Simulation summary

## VMnAl2 (space group #123)
DFT (LDA) results
E_form: -0.18 eV atom⁻¹

## BaZnGeS4 (space group #11)
PET-OMAD-S (machine-learned potential) results
E_form: -0.97 eV atom⁻¹

## GaAl6P6Sb (space group R3m)
PET-OMAD-S (machine-learned potential) results
E_form: -0.45 eV atom⁻¹

## CsBrF2 (space group R-3m)
SevenNet-l3i5 (machine-learned potential) results
remark: doubtful: it relaxed to a cell whose proportions differ from the given one's by over 8%
E_form: -1.78 eV atom⁻¹

## BiZnPTe (space group #166)
vdW-DF-C09 results
remark: doubtful: it includes the strain energy of another functional's geometry
E_form: -0.07 eV atom⁻¹

## Hf5RhNi4 (space group #123)
MACE-MPA-0 (machine-learned potential) results
E_form: -0.52 eV atom⁻¹

## CoPtGeSi (space group #26)
DFT-PBEsol results
E_form: -0.57 eV atom⁻¹

## Sc5SeO4 (space group #166)
r2SCAN+D3(BJ)-ATM results
E_form: -2.81 eV atom⁻¹

## Ag2AlGaS4 (space group #82)
DFT-PBEsol results
E_form: -0.64 eV atom⁻¹

## BiMoN3 (space group #40)
PET-OMAD-S (machine-learned potential) results
E_form: 0.05 eV atom⁻¹

## SrGaP2O8 (space group #12)
MACE-MPA-0 (machine-learned potential) results
E_form: -2.44 eV atom⁻¹

## SrMg5Sn2O (space group #8)
MACE-MPA-0 (machine-learned potential) results
E_form: -0.67 eV atom⁻¹